polar Pca2₁ phase of HfO2 with 3.12 cat.% Mg and compensating vacancies on 1.56% of O sites, lattice-matched to the polar phase's (001) plane under -2% biaxial strain, own minimum-energy orientation, cation disorder from a single Hf31MgO63 SQS by DFT (r2SCAN) (remark: not checked against measurements) -> energy relative to the polar Pca21 film -24.4 meV per formula unit
an isolated pair of neutral C and Se atoms, lowest electronic state found, head-on collision, by centre-of-mass energy by scalar-relativistic r2SCAN (remark: not checked against measurements) -> distance of closest approach (at 1 eV) 1.277 Å, distance of closest approach (at 3 eV) 1.241 Å, distance of closest approach (at 10 eV) 1.152 Å, distance of closest approach (at 30 eV) 1.009 Å, distance of closest approach (at 100 eV) 0.788 Å, distance of closest approach (at 300 eV) 0.566 Å
amorphous InGaZnO4 (cooled at 270 K/ps), In atom (bonded to 5 O; 3.43 Å from the defect) at an O vacancy holding two H (charge +2; as one H on metal and a hydroxyl; the missing O was bonded to 2 In and 2 Zn; nearest metals Zn at 1.7 Å, Zn at 1.9 Å, In at 2.9 Å, In at 3.4 Å and Ga at 3.5 Å) by DFT (r2SCAN) (remark: not checked against measurements; a learned potential made the glass; includes a lasting rearrangement of the glass; without the cell's charged background, about 0.2 eV higher per unit of positive charge; with the core hole its sign may differ) -> initial-state In 1s binding-energy shift (relative to its element's mean in the defect-free film) -0.34 eV, initial-state In 1s binding-energy shift (relative to the same atom without the defect) -0.36 eV
amorphous 3:1:2 indium-gallium-zinc oxide, In atom (bonded to 5 O; 3.53 Å from the defect) at an O vacancy holding one H (charge -1; as H on metal; the missing O was bonded to 2 In, 1 Ga and 1 Zn; nearest metals Ga at 1.9 Å, Zn at 1.9 Å, In at 2.1 Å, In at 2.3 Å and In at 3.7 Å) by DFT (r2SCAN) (remark: such values missed their lab check, which had only other elements; a learned potential made the glass; metals trap two of the electrons, and in HSE06 such forms are almost never as stable as charge +1) -> quadrupole coupling C_Q of ¹¹⁵In -267 MHz, field-gradient asymmetry η 0.77
gaseous GeMeCl3, name: trichloro(methyl)germane by ωB97M-V//ωB97X-D3(BJ) -> change in the cation's energy on relaxing from the neutral's geometry -0.68 eV
the reaction CH3CH* → CH3C* + H* on Mo/Si-terminated tetragonal MoSi2(110) by r2SCAN+rVV10//rev-vdW-DF2 (remark: the same calculation in rev-vdW-DF2 missed its lab check) -> activation barrier from the adsorbed reactant 0.16 eV
amorphous SiO2 with 4.1 OH per nm², reaction O-H* + AlMe3 → O-AlMe2* + CH4 (AlMe3 = trimethylaluminium) at a full inhibitor layer of (dimethylamino)trimethylsilane (bound by SiMe3(NMe2) + H* → SiC3H9* + C2H7N; 2.8 per nm²), 1.45 nm² cell, gas at 10 Pa by transition-state theory on optB88-vdW//r2SCAN+rVV10 (remark: not checked against measurements; one patch of a glass that a learned potential made; the slab has a lower form; with estimated vibrations) -> Arrhenius activation energy of the reaction from the adsorbed state (250 °C) 1.11 eV, log10 of the rate constant of the reaction from the adsorbed state in s⁻¹ (250 °C) -2.4, log10 of the reverse rate constant in s⁻¹ (250 °C) -11.9, log10 of the reaction probability per collision (250 °C) -12.8
electron-impact ion-pair formation from gas-phase SiHBr2I giving SiHBrI⁺ and Br⁻ by B2GP-PLYP-D3(BJ)//ωB97X-D3(BJ) (remark: not checked against measurements) -> thermochemical threshold energy at 0 K 7.97 eV
the sublimation 1/6 Al6(C3H7N)6H6(s) → AlC3H8N(g) (C3H7N has SMILES CC(C)[N-2]), molecular crystal, space group P-1, 4 formula units per primitive cell by rev-vdW-DF2 (remark: this method missed its lab check on differences between like compounds; this functional's sublimation energies depend on the pseudopotentials) -> static sublimation energy (no vibrations) 546.4 kJ/mol, sublimation enthalpy at 298 K (estimated as the static energy minus 2RT) 541.4 kJ/mol
reaction CH2CCH* → CH2C* + CH* on Ru/Si-terminated CsCl-type RuSi(110) by RPBE//rev-vdW-DF2 (remark: not checked against measurements) -> reaction energy (each species adsorbed separately) 0.13 eV
Si(100)-(2×1), with one OH and one H on each dimer, and every OH on the same side of the row, O atom (in ClMoO2; bonded to Mo; one of 2 alike) of the adsorbed product of the step O-H* + MoO2Cl2 → O-MoO2Cl* + HCl, coverage 0.85 per nm² by PBEsol ΔSCF on r2SCAN+rVV10 geometries (remark: its lab check passed, but had no case like this; the product may have lower forms; less sure, as electrons probably drifted into a level that the hole pulls down) -> core-level O 1s binding energy (from the vacuum level of the adsorbate-free surface, calibrated to one measured line) 535.39 eV
breaking of the Si–O bond in the SiO2 model compound Si(OH)F2-OSiH3 by the HO2⁻ ion (its O–O bond remaining unbroken) under aqueous conditions, extra explicit waters: 3, etchant: 1 M, mechanism: associative by ωB97M-V/SMD//B3LYP-D4 (remark: this method missed its lab check) -> electronic energy of the reactant complex relative to the separated reactants -93.9 kJ/mol, electronic energy of the first transition state relative to the separated reactants (Si-O forms) -50.7 kJ/mol, electronic energy of the first intermediate relative to the separated reactants (adduct) -113.4 kJ/mol, electronic energy of the second transition state relative to the separated reactants (Si-O forms) -73.5 kJ/mol, electronic energy of the second intermediate relative to the separated reactants (adduct) -84.3 kJ/mol, electronic energy of the third transition state relative to the separated reactants (2 H transfers) -41.2 kJ/mol